{"compound": "OH-terminated α-cristobalite SiO₂(101) bearing 4.9 single Si–OH groups per square nanometer", "system": "N atom (in C6H16HfN2; bonded to 2 C and Hf; one of 2 alike) of the adsorbed product of the step O-Hf(NEtMe)3* + H → O-Hf(NEtMe)2* + HNEtMe (earlier: Hf(NEtMe)4 binds at O-H and loses NEtMe as HNEtMe), areal coverage of 0.61 per square nanometer", "method": "PBEsol ΔSCF on r²SCAN+rVV10 geometries", "remark": "its lab check passed, but had no case like this; the product may have lower forms", "N 1s XPS peak position on a binding-energy scale zeroed at the adsorbate-free surface's vacuum level and calibrated with one measured line [eV]": 403.10}
{"compound": "(0001)-oriented β-Si₃N₄ with surface concentrations of 6.0 × 10¹⁴ NH₂/cm² and 6.0 × 10¹⁴ NH/cm²", "system": "N atom (bonded to 2 C and Al; accepting an H bond from N; one of 3 alike) of intact adsorbed Al(NMe2)3, areal coverage of 0.67 per square nanometer", "method": "HSE06 ΔSCF on r²SCAN+rVV10 geometries", "remark": "its lab check passed, but had no case like this", "N 1s XPS peak position on a binding-energy scale zeroed at the adsorbate-free surface's vacuum level and calibrated with one measured line [eV]": 401.22, "XPS chemical shift of N 1s from the substrate component [eV]": 0.78}